* the reaction Ru(CH2CHCHCH2)(PhEt)* → Ru(cyclo[C(CHCH3)CHCHCHCHCH])(CH2CHCHCH2)* + H* on Ru(0001) precovered with 3.8 NH per nm², 1.59 nm² cell, PhEt: ethylbenzene: rev-vdW-DF2 stretched C-H bond length in the TS geometry (bond breaking) 1.44 Å, imaginary frequency of the transition state (magnitude, rigid slab) 798 cm^-1, total net Bader charge of the adsorbed species in the TS geometry -0.49 e, zero-point energy correction to the forward activation energy -0.12 eV
* surface reaction HCN_ads → CN_ads + H_ads on single-crystal Ir(211): rev-vdW-DF2 stretched C-H bond length in the TS geometry (bond breaking) 1.49 Å, imaginary frequency of the transition state (magnitude, rigid slab) 803 cm^-1, total net Bader charge of the adsorbed species in the TS geometry -0.74 e, zero-point energy correction to the forward activation energy -0.13 eV
* conversion of adsorbed CHC and adsorbed oxygen into adsorbed C2 and adsorbed OH on Mo(321): rev-vdW-DF2 stretched C-H bond length in the TS geometry (bond breaking) 1.41 Å, d<sub>TS</sub>(H-O), forming bond 1.29 Å, imaginary frequency of the transition state (magnitude, rigid slab) 1525 cm^-1, total net Bader charge of the adsorbed species in the TS geometry -2.26 e, zero-point energy correction to the forward activation energy -0.10 eV
* reaction Rh(cod)(Cp)* + O* → Rh(cyclo[CH2CH2CHCHCH2CHCHCH])(Cp)* + OH* on Rh(111) precovered with 7.6 O per nm², 1.57 nm² cell, cod: 1,5-cyclooctadiene: rev-vdW-DF2 (remark: the layer rearranges into a higher form than its reference, and a lower one may exist; the search may have missed a lower arrangement of the layer) stretched C-H bond length in the TS geometry (bond breaking) 1.37 Å, d<sub>TS</sub>(H-O), forming bond 1.21 Å, imaginary frequency of the transition state (magnitude, rigid slab) 1210 cm^-1, total net Bader charge of the adsorbed species in the TS geometry 0.05 e, zero-point energy correction to the forward activation energy -0.13 eV